Computed values

ωB97X-D3(BJ) run on gas-phase abstraction Cu(P(CH3)3)Cp + CH3 → Cu(P(CH2)(CH3)2)Cp + CH4 finished: q_Hirshfeld(Cu) in product 1 = 0.28 e, newly formed C–H bond distance in product 2 = 1.10 Å, MBO(C–H) for the new bond in the second product = 1.00, q(C) (Hirshfeld, second product) = -0.17 e